Simulation summary

Ca2LaNi9 (space group R-3m) by r²SCAN → on-site magnetic moment m_Ca -0.05 μ_B, on-site magnetic moment m_La -0.07 μ_B
gupeiite (Fe₃Si) by r²SCAN → on-site magnetic moment m_Si -0.09 μ_B
FePt₅ (space group Cmmm, No. 65) by r²SCAN → on-site magnetic moment m_Fe 3.56 μ_B
O₇Pa₂U (space group R3̄m, No. 166) by r²SCAN → on-site magnetic moment m_U 1.67 μ_B
Mn₃Pd₄Pt (space group Cmmm, No. 65) by r²SCAN → on-site magnetic moment m_Pt 0.10 μ_B
RuSn₃Y₃ (space group C2/m, No. 12) by r²SCAN → on-site magnetic moment m_Ru 0.04 μ_B
Nb3Cr2Mn7 (space group R-3m) by r²SCAN → on-site magnetic moment m_Cr -2.58 μ_B
C₂KNiO₆ (space group R3̄, No. 148) by r²SCAN+U → on-site magnetic moment m_Ni 1.56 μ_B, on-site magnetic moment m_O -0.07 μ_B
Au₂NiPt₈ (space group C2/m, No. 12) by r²SCAN → on-site magnetic moment m_Ni 1.24 μ_B
GaNiPd₃ (space group C2/m, No. 12) by r²SCAN → on-site magnetic moment m_Ni 1.00 μ_B
Ni4PdPt3 (space group P4mm) by r²SCAN → on-site magnetic moment m_Pd 0.26 μ_B
MoNpO₆Tl (space group P3̄1c, No. 163) by r²SCAN+U → on-site magnetic moment m_Np 1.34 μ_B, on-site magnetic moment m_Mo 0.47 μ_B, on-site magnetic moment m_O -0.07 μ_B